Computed values

[HISS] trivalent carbon defect bonded to three silicon atoms near the interface of SiO2 on the polar faces of 4H-SiC, 0.8 Å into the 4H-SiC from interface 2, the C face, (000-1), of 4H-SiC against SiO2, total charge 0, reaction: C-F → bare C + F in a nearby bond (remark: one path at one site in one model; the products have a lower arrangement; not checked against measurements): reaction energy (negative = exothermic) = 4.59 eV